Computed values

| compound | symmetry | case | functional | lowest optical phonon frequency at Γ (imaginary shown as negative) [cm^-1] |
|---|---|---|---|---|
| GaAl3AsSb3 | P3m1 | -1.2% uniaxial strain along [0001] | PET-OMAD-S (machine-learned potential) | 41.20 |